Simulation summary

We ran detailed balance with unit sticking on RPBE//rev-vdW-DF2 on chd adsorbed on Si/Ti-terminated Ti5Si3(0001) (chd: 1,3-cyclohexadiene) (remark: the same calculation in rev-vdW-DF2 missed its lab check on binding energies; the program warned about an electronic state) and found that its base-10 logarithm of the desorption rate constant in s⁻¹ at 200 °C is 9.3, its base-10 logarithm of the desorption rate constant in s⁻¹ at 300 °C is 10.9 and its base-10 logarithm of the desorption rate constant in s⁻¹ at 400 °C is 12.0.
We ran rev-vdW-DF2 on atomic iodine adsorbed on the Al-terminated (110) surface of Al3Ti with 10.7 preadsorbed carbon atoms per nm² (cell cross-section 1.4 nm^2) (remark: the surface itself rearranges; the layer rearranges into a lower form than its reference; the layer has a lower arrangement that the search missed; may include a further rebuilding of the surface) and found that its minimum bond length from adsorbed-species iodine to surface aluminum is 2.70 angstrom.
When a proton bound to O at the head-to-tail 90° domain wall on (101) in tetragonal PbTiO3 (q = +1, defect at (x, y, z) = (0, 0.5, 0.5) in the nonpolar parent cell, 1 defect/89 Å² of DW) is calculated with r2SCAN on r2SCAN+rVV10 geometries (remark: not checked against measurements; the periodic cell distorts the wall's potential step; uncorrected for its images' field, which can attract the wall; a lower bound), the overall barrier to wall passage through the defect, lower-barrier direction is 0.132 eV and the overall DW propagation barrier across the defect site (harder direction) is 0.163 eV.
When CH2CHCCH2 adsorbed on Mo(110) precovered with 8.0 O per nm² (1.12 nm² cell) is calculated with r2SCAN+rVV10//rev-vdW-DF2 (remark: the same calculation in rev-vdW-DF2 missed its lab check on clean surfaces; the layer rearranges into a higher form than its reference, and a lower one may exist), the formation energy (reference species: CH4(g), H2(g)) is 3.32 eV and the adsorption energy penalty vs. the clean surface (positive = weaker binding) is 1.04 eV.
When the dipolar dissociation (DD) of an isolated AsCl2(NiPr2) molecule by electron impact to give AsCl2⁻ and isomerized NiPr2⁺ is calculated with PBE0-D3(BJ)//ωB97X-D3(BJ) (remark: not checked against measurements; a ground state's spin is unsure), the thermodynamic threshold (T = 0 K) is 5.43 eV.
When a C atom (in C5HF6O2, which has no bond to the surface; bonded to 3 F and C; one of 2 alike) of reacted hexafluoroacetylacetone (enol) (split into C5HF6O2 (with no bond to the surface) and H (on N)) on amorphous Si3N4 surface with 4.3 NH2 and 4.3 NH groups per nm² (adsorption density 0.86 nm⁻²) is calculated with r2SCAN ΔSCF on r2SCAN+rVV10 geometries (remark: not checked against measurements; one small patch, and a learned potential made the glass; the surface is metastable, as it has a lower form; other products may be lower), the C 1s binding energy shift referenced to gas-phase 1,1,1,5,5,5-hexafluoro-2,4-pentanedione (C bonded to 3 F and C), mean over 2 such atoms is -2.85 eV, the initial-state part of the C 1s shift (relative to C bonded to 3 F and C in gaseous Hhfac, a mean over 2 such atoms) is -1.82 eV and the final-state (screening) part of the C 1s shift (relative to C bonded to 3 F and C in gaseous Hhfac, a mean over 2 such atoms) is -1.03 eV.
When a Ga atom (bonded to 4 O; 3.59 Å from the defect) at interstitial H (charge -1; as H on metal; nearest metals Zn at 1.7 Å, Zn at 1.7 Å, Ga at 2.5 Å, Ga at 3.1 Å and Ga at 3.3 Å) in amorphous Ga-Zn oxide (Ga:Zn = 2:1) is calculated with LAK on r2SCAN geometries (remark: such values missed their lab check; a learned potential made the glass; usually not the lowest form at this charge; includes a lasting rearrangement of the glass), the gallium-71 quadrupolar coupling C_Q is -6.5 MHz.
We ran HSE06 ΔSCF on r2SCAN+rVV10 geometries on an N atom (in C8H24N4Ta; bonded to 2 C and Ta) of the adsorbed product of the step Ta(NMe2)5 → Ta(NMe2)4* + NMe2* on bare (101) surface of anatase TiO2 (adsorption density 0.86 nm⁻²) (remark: not checked against measurements; the product may have lower forms) and found that its N 1s BE shift, ref. N bonded to 2 C and Ta in gaseous Ta(NMe2)5, averaged over 5 such atoms is 1.05 eV.
When the first transition state in the aqueous oxidation of the Si-Si bond of SiH(OH)-SiH2 in the ring SiH(OH)(SiH2)5 (a cluster model of amorphous silicon) by HO2⁻ (3 further explicit waters, etchant at 1 mol/L, multistep oxidation; at this point: Si-O forms) is calculated with ωB97M-V/SMD//B3LYP-D4, the WBI(Si–Si_leaving) is 0.94, the partial charge on the central Si from IAO population analysis is 0.72 e, the partial charge on the leaving silicon from intrinsic atomic orbital analysis is 0.16 e and the Wiberg bond index of the forming Si–O bond is 0.13.
When the gas-phase ligand exchange ScCp3 + Al(CH3)3 → Sc(CH3)Cp2 + Al(CH3)2Cp is calculated with ωB97X-D3(BJ), the entropy of reaction at 298 K and 1 bar is 37.9 J/(mol K).
We ran r2SCAN+rVV10 on the reaction Br* + H* → HBr (ligand's removal by adsorbed hydrogen; following HBr → Br* + H*) on adsorbate-free Co(0001) (periodic surface cell, 0.84 nm²) and found that its zero-point energy correction to the activation energy is -0.05 eV and its difference in zero-point energy between the separated products and the reactant state (products minus reactant) is -0.04 eV.
When an O atom (neighbours In at 2.14 Å (which has 5 O), In at 2.16 Å (5 O), In at 2.21 Å (5 O), In at 2.23 Å (6 O); 2.68 Å from the defect) at an O vacancy holding one H (charge +1; as H on metal; the missing O was bonded to 4 In; nearest metals In at 2.1 Å, In at 2.2 Å, In at 2.3 Å, In at 2.8 Å and In at 3.8 Å) in amorphous oxide with a metal composition of In:Ga:Zn = 4:1:1 is calculated with r2SCAN (remark: not checked against measurements; a learned potential made the glass; without the cell's charged background, about 0.2 eV higher per unit of positive charge; with the core hole its sign may differ), the O 1s binding energy shift in the initial-state approximation, relative to the O mean in the pristine film is 0.45 eV and the O 1s BE shift (initial state only, same atom, defective minus pristine) is 0.35 eV.
We ran r2SCAN+rVV10 on the Nb(110) surface carrying 1.1 adsorbed bromine atoms per nm², with no termination before adsorption (0.92 nm^2 surface supercell) (remark: from a provisional projection) and found that its pre-modification mean ICOHP of the Nb-Nb back bonds that survive, at surface Nb that becomes bonded to 1 added Br is -2.13 eV and its bond-averaged ICOHP for intact back bonds from surface Nb with 1 added Br to neighboring Nb, after modification is -2.01 eV.
When As_Ga–Cu_Ga in gallium monoarsenide (global-minimum configuration found for each charge state) is calculated with HSE06, the ΔE_f (q = 0) at a hydrostatic volume change ΔV/V_0 = -1.5% is -13 meV, the ΔE_f (q = 0) at a hydrostatic volume change ΔV/V_0 = +1.5% is 11 meV, the change in defect formation energy at -2% biaxial strain in the (001) plane, most favorable orientation, charge state 0 is -32 meV, the change in defect formation energy at +2% biaxial strain in the (001) plane, most favorable orientation, charge state 0 is 5 meV, the change in defect formation energy at -1% strain under uniaxial stress along [110] for charge state 0, most favorable orientation is -7 meV and the change in defect formation energy at +1% strain under uniaxial stress along [110] for charge state 0, most favorable orientation is 2 meV.
We ran HSE06 on a-InGaZnO4 with interstitial O (at a site where it rests at charge 0 as a peroxide ion, with O bonded to Ga at 1.87 Å, Zn at 2.24 Å, and O bonded to Zn at 2.02 Å, Zn at 2.17 Å, In at 2.31 Å) (remark: a learned potential made the glass; not checked against measurements, and a related check on crystals missed; a single hole may be bound too weakly; one site in one model; includes a lasting rearrangement of the glass) and found that its correlation energy U including structural relaxation is -0.67 eV.
We ran ωB97M-V/SMD//B3LYP-D4 on the aqueous cleavage of the Si-Si bond of Si(OH)3-Si(OH)3 (a cluster model of silicon) by OH⁻ (3 further explicit waters, etchant at 1 mol/L, associative path) (remark: this method missed its lab check) and found that its G_rel of the reactant complex (RC) at 25 °C, with the infinitely separated reactants set to zero is -19.6 kJ/mol, its ΔG_TS1 relative to the sum of the isolated reactants (Si–O bond making, T = 25 °C) is 18.0 kJ/mol, its free energy of intermediate 1 (adduct) at 25 °C with respect to the separated reactants is 1.1 kJ/mol, its free energy of the second transition state (Si–Si bond breaking) with respect to the isolated reactants at 25 °C is 27.5 kJ/mol, its ΔG(IM2) relative to isolated reactants (bond cleaved, new group on central atom, T = 25 °C) is -14.6 kJ/mol and its free energy of the third transition state (2 hydrogen transfers) relative to the isolated reactants at 25 °C is -2.3 kJ/mol.
When B_Si–P_Si in hafnon (hafnium(IV) silicate) (charge -1, spin 1/2, about C1 symmetry, nucleus: B with 4 O at 1.50 to 1.51 Å, part of the defect, 3.79 Å from the atom with the most spin) is calculated with HSE06 (remark: this charge is never the stable one; in a test radical the isotropic part was over 25% off the all-electron value), the smallest-magnitude principal value of the ¹¹B hyperfine tensor is -0.32 MHz, the boron-11 HFC principal value (second largest in magnitude) is -0.39 MHz, the principal ¹¹B hyperfine coupling constant with the largest absolute value is 0.54 MHz and the core contribution to A_iso(¹¹B) is 0.00 MHz.
We ran RPBE on rescaled rev-vdW-DF2 geometries on Co/Si-terminated CoSi2(110) with one Co atom 3.8 Å below the surface replaced by Ta (remark: the same calculation in rev-vdW-DF2 missed its lab check on pure metals; metastable, as the impurity lies lower away from the site) and found that its incorporation energy of Ta in place of Co with respect to crystalline Ta and ferromagnetic crystalline Co is 2.29 eV.
When Sc on Mg's site next to Sc on Mg's site in MgO (space group Fm-3m) (charge +1, spin 1/2, about D2h symmetry, nucleus: O with 4 Mg at 2.06 to 2.16 Å and 2 Sc at 2.15 to 2.16 Å, 2.15 Å from the atom with the most spin, mean of 2 alike) is calculated with DD-PBE0 on HSE06 geometries, the isotropic hyperfine interaction with the oxygen-17 nucleus is 3.78 MHz, the ¹⁷O anisotropic HFCC A_aniso (A∥ = A_iso + 2A_aniso) is -4.45 MHz and the integrated spin magnetization in the atom's Voronoi volume is 0.048 electrons.
When an O atom (neighbours Zn at 1.96 Å (which has 4 O), Zn at 1.97 Å (4 O), Zn at 2.02 Å (4 O), In at 2.15 Å (3 O); 3.09 Å from the defect) at an O vacancy holding one H (charge -1; as H on metal; the missing O was bonded to 2 In and 2 Zn; nearest metals Zn at 1.8 Å, Zn at 2.0 Å, In at 2.3 Å, In at 2.7 Å and Zn at 3.4 Å) in amorphous oxide of In and Zn in the atomic ratio 1:5 is calculated with r2SCAN (remark: such values missed their lab check; a learned potential made the glass; it may ionize in a larger cell; metals trap two of the electrons, and in HSE06 such forms are almost never as stable as charge +1), the oxygen-17 quadrupolar coupling C_Q is 0.78 MHz and the quadrupolar asymmetry parameter η_Q is 0.85.
When hydrogen transfer from cyclo[C(CH3)(NCH3)N(CH3)SiH2]* to the Ni/Si-terminated NiSi(010) surface (axes b < a < c), giving cyclo[C(CH3)(NCH3)N(CH3)SiH]* + H* is calculated with RPBE//rev-vdW-DF2 (remark: not checked against measurements; a bond is so stretched that an adsorbate may be little more than its pieces), the energy of reaction with all species adsorbed separately is -0.59 eV.
We ran r2SCAN+rVV10 on monolayer PtS2 on a polar monolayer of CuBiP2S6 (√3×√3 on 1×1 cells, rotated by 30°, the polar layer strained to fit) (remark: not checked against measurements) and found that its biaxial strain Δa/a_0 of the CuBiP2S6 sheet is -2.25 %, its magnitude of the electrostatic potential step across a lone CuBiP2S6 layer on this lattice is 0.274 V and its biaxial strain Δa/a_0 of the PtS2 sheet is 0.00 %.
When a Ga atom (bonded to 5 O at 1.84 to 2.09 Å) in amorphous oxide with a metal composition of In:Ga:Zn = 3:2:1 (quenched sample no. 8, free of defects) is calculated with LAK on r2SCAN geometries (remark: such values missed their lab check; a learned potential made the glass; the sign means little, as η is near 1), the gallium-71 quadrupolar coupling C_Q is 17.4 MHz.
We ran r2SCAN ΔSCF on an In atom (with a share of the trapped electrons; neighbours O at 2.07, 2.13, 2.15 and 2.45 Å; nearest metal In at 2.91 Å; 2.76 Å from the defect) at interstitial H (charge -1; as a hydroxyl; nearest metals Ga at 2.7 Å, Ga at 2.7 Å, In at 2.8 Å, In at 2.8 Å and Ga at 3.2 Å) in amorphous oxide of In and Ga in the atomic ratio 3:1 (remark: not checked against measurements; a learned potential made the glass; metals trap two of the electrons, and in HSE06 such forms are almost never as stable as charge +1; includes a lasting rearrangement of the glass; without the cell's charged background, about 0.2 eV higher per unit of positive charge) and found that its In 3d chemical shift in binding energy, referenced to the average of all In sites in the defect-free film is -0.27 eV.